With r2SCAN+rVV10, we obtain for Cd2SSe in P3m1, no. 156 a mean Cd on-site force constant of 93 N/m, a mean Se on-site force constant of 125 N/m and a mean S on-site force constant of 119 N/m.